Calculated properties

## a-Si₃N₄ with an areal density of 4.3 per nm² for NH₂ and 4.3 per nm² for NH, reaction N-H* + Ru(EtCp)2 → N-Ru(EtCp)* + EtCpH (Ru(EtCp)2 = bis(ethylcyclopentadienyl)ruthenium) at a full inhibitor layer of HCOOH (bound by HCOOH + NH2* → CHO2* + NH3; 4.3 per nm²), less one molecule per cell,, 1.16 nm² periodic slab model
r2SCAN+rVV10 results
remark: an unconfirmed saddle; one patch of a glass that a learned potential made; the slab has a lower form
partial charge of the reacting N atom at the transition state from Bader analysis: -2.05 e
partial charge of the reacting H atom at the transition state from Bader analysis: 0.34 e
partial charge of the reacting Ru atom at the transition state from Bader analysis: 0.78 e
partial charge of the reacting C atom at the transition state from Bader analysis: -0.16 e